Calculated properties

Task: estimate the B2GP-PLYP-D3(BJ)//ωB97X-D3(BJ) result for gaseous Mo(PhEt)(CO) (name: carbonyl(ethylbenzene)molybdenum) (remark: not checked against measurements).
Answer: VIE 6.58 eV, IP_ad 6.42 eV, adiabatic electron affinity (EA_a) 0.84 eV and vertical detachment energy of the anion 1.05 eV

Q: What does B2GP-PLYP-D3(BJ)//ωB97X-D3(BJ) give for gaseous SnMeBr2 (name: dibromo(methyl)tin) (remark: not checked against measurements)?
A: The VIE is 8.39 eV, the IP_ad is 7.54 eV, the electron affinity at the fixed neutral geometry is 2.46 eV, the adiabatic electron affinity (EA_a) is 3.18 eV and the vertical detachment energy of the anion is 3.57 eV.

Q: What does r²SCAN-D4//ωB97X-D3(BJ) give for gaseous Ti(allyl)Cl3 (name: (allyl)trichlorotitanium) (remark: not checked against measurements)?
A: The VIE is 8.88 eV, the IP_ad (cation rearranges during geometry optimization) is 8.92 eV, the electron affinity at the fixed neutral geometry is 1.75 eV, the adiabatic electron affinity (EA_a) is 2.20 eV and the vertical detachment energy of the anion is 2.49 eV.

Q: What does ωB97M-V//ωB97X-D3(BJ) give for gaseous GeMe2Et (name: ethyldimethylgermanium) (remark: not checked against measurements)?
A: The VIE is 7.15 eV, the IP_ad is 6.15 eV, the electron affinity at the fixed neutral geometry is 0.53 eV, the adiabatic electron affinity (EA_a) is 1.26 eV and the vertical detachment energy of the anion is 1.75 eV.

Task: estimate the ωB97M-V//ωB97X-D3(BJ) result for gaseous HfCl2 (name: hafnium dichloride) (remark: not checked against measurements).
Answer: VIE 8.28 eV, IP_ad 7.66 eV, electron affinity at the fixed neutral geometry 1.16 eV and adiabatic electron affinity (EA_a) 1.25 eV

Q: What does B2GP-PLYP-D3(BJ)//ωB97X-D3(BJ) give for gaseous CrCl3 (name: chromium trichloride) (remark: not checked against measurements)?
A: The VIE is 10.98 eV, the electron affinity at the fixed neutral geometry is 3.02 eV, the adiabatic electron affinity (EA_a) is 3.74 eV and the vertical detachment energy of the anion is 4.34 eV.

Q: What does PBE0-D3(BJ)//ωB97X-D3(BJ) give for gaseous MoOBr4 (name: tetrabromooxomolybdenum) (remark: not checked against measurements)?
A: The VIE is 9.62 eV, the IP_ad (cation rearranges during geometry optimization) is 9.09 eV, the electron affinity at the fixed neutral geometry is 4.19 eV, the adiabatic electron affinity (EA_a) is 4.40 eV and the vertical detachment energy of the anion is 4.48 eV.

Task: estimate the B2GP-PLYP-D3(BJ)//ωB97X-D3(BJ) result for gaseous In(NMe2)2 (name: bis(dimethylamido)indium) (remark: not checked against measurements).
Answer: VIE 7.12 eV, electron affinity at the fixed neutral geometry 1.54 eV, adiabatic electron affinity (EA_a) 2.00 eV and vertical detachment energy of the anion 2.19 eV

Q: What does r²SCAN-D4//ωB97X-D3(BJ) give for gaseous CFBr2 (name: dibromofluoromethyl radical) (remark: not checked against measurements)?
A: The VIE is 8.81 eV, the electron affinity at the fixed neutral geometry is 0.71 eV, the adiabatic electron affinity (EA_a) is 2.29 eV and the vertical detachment energy of the anion is 3.30 eV.

Q: What does r²SCAN-D4//ωB97X-D3(BJ) give for gaseous Sn(SH)4 (name: tetrakis(sulfanyl)tin) (remark: not checked against measurements)?
A: The VIE is 8.93 eV, the IP_ad is 8.75 eV, the electron affinity at the fixed neutral geometry is 0.47 eV, the adiabatic electron affinity (EA_a) is 1.70 eV and the vertical detachment energy of the anion is 2.70 eV.

Task: estimate the PBE0-D3(BJ)//ωB97X-D3(BJ) result for gaseous BHBr (name: bromohydridoboron) (remark: not checked against measurements).
Answer: VIE 8.68 eV, electron affinity at the fixed neutral geometry 0.35 eV, adiabatic electron affinity (EA_a) 0.73 eV and vertical detachment energy of the anion 1.41 eV

Task: estimate the ωB97M-V//ωB97X-D3(BJ) result for gaseous WO2S (name: dioxosulfidotungsten) (remark: not checked against measurements).
Answer: VIE 9.86 eV, IP_ad 9.59 eV, electron affinity at the fixed neutral geometry 3.44 eV, adiabatic electron affinity (EA_a) 3.75 eV and vertical detachment energy of the anion 4.21 eV

Q: What does r²SCAN-D4//ωB97X-D3(BJ) give for gaseous NbOBr (name: bromooxoniobium) (remark: not checked against measurements)?
A: The VIE is 7.91 eV, the IP_ad is 7.79 eV, the electron affinity at the fixed neutral geometry is 1.51 eV, the adiabatic electron affinity (EA_a) is 1.71 eV and the vertical detachment energy of the anion is 1.88 eV.

Q: What does r²SCAN-D4//ωB97X-D3(BJ) give for gaseous RuF3 (name: ruthenium trifluoride) (remark: not checked against measurements)?
A: The VIE is 10.43 eV, the electron affinity at the fixed neutral geometry is 2.31 eV, the adiabatic electron affinity (EA_a) is 2.67 eV and the vertical detachment energy of the anion is 3.50 eV.

Q: What does B2GP-PLYP-D3(BJ)//ωB97X-D3(BJ) give for gaseous IrMe(CO)3 (name: tricarbonyl(methyl)iridium) (remark: not checked against measurements)?
A: The VIE is 8.75 eV, the IP_ad is 8.66 eV, the electron affinity at the fixed neutral geometry is 1.00 eV, the adiabatic electron affinity (EA_a) is 1.23 eV and the vertical detachment energy of the anion is 1.27 eV.

Q: What does B2GP-PLYP-D3(BJ)//ωB97X-D3(BJ) give for gaseous Zr(NCO)(OMe)3 (name: (isocyanato)trimethoxozirconium) (remark: not checked against measurements)?
A: The VIE is 10.18 eV, the IP_ad is 9.50 eV, the adiabatic electron affinity (EA_a) is -0.04 eV and the vertical detachment energy of the anion is 1.37 eV.

Q: What does ωB97M-V//ωB97X-D3(BJ) give for gaseous Ru(acac)3 (name: tris(acetylacetonato)ruthenium) (remark: not checked against measurements)?
A: The VIE is 6.92 eV, the IP_ad is 6.69 eV, the electron affinity at the fixed neutral geometry is 1.33 eV, the adiabatic electron affinity (EA_a) is 1.68 eV and the vertical detachment energy of the anion is 1.76 eV.

Q: What does CCSD(T)//ωB97X-D3(BJ) give for gaseous OsCl (name: osmium monochloride) (remark: not checked against measurements; includes a large, rough spin-orbit shift)?
A: The VIE is 8.59 eV, the IP_ad is 8.59 eV, the electron affinity at the fixed neutral geometry is 1.68 eV and the adiabatic electron affinity (EA_a) is 1.91 eV.

Task: estimate the r²SCAN-D4//ωB97X-D3(BJ) result for gaseous Me2SO (name: dimethyl sulfoxide) (remark: this method's mean absolute error is over its lab check's limit).
Answer: VIE 8.83 eV

Q: What does B2GP-PLYP-D3(BJ)//ωB97X-D3(BJ) give for gaseous SnMeI2 (name: diiodo(methyl)tin) (remark: not checked against measurements)?
A: The VIE is 7.87 eV, the IP_ad is 7.21 eV and the adiabatic electron affinity (EA_a) is 3.21 eV.

Q: What does ωB97M-V//ωB97X-D3(BJ) give for gaseous TiF3(OH) (name: trifluoro(hydroxo)titanium) (remark: not checked against measurements)?
A: The VIE is 13.12 eV, the IP_ad is 12.06 eV, the electron affinity at the fixed neutral geometry is 0.36 eV, the adiabatic electron affinity (EA_a) is 1.37 eV and the vertical detachment energy of the anion is 2.33 eV.

Q: What does B2GP-PLYP-D3(BJ)//ωB97X-D3(BJ) give for gaseous GeI4 (name: germanium tetraiodide)?
A: The VIE is 9.43 eV.

Task: estimate the ωB97M-V//ωB97X-D3(BJ) result for gaseous Fe(OH)2 (name: dihydroxoiron) (remark: not checked against measurements).
Answer: VIE 9.52 eV, IP_ad 9.17 eV, electron affinity at the fixed neutral geometry 0.91 eV, adiabatic electron affinity (EA_a) 1.07 eV and vertical detachment energy of the anion 1.21 eV

Q: What does r²SCAN-D4//ωB97X-D3(BJ) give for gaseous PhNMe2 (name: N,N-dimethylaniline) (remark: this method's mean absolute error is over its lab check's limit)?
A: The VIE is 7.11 eV.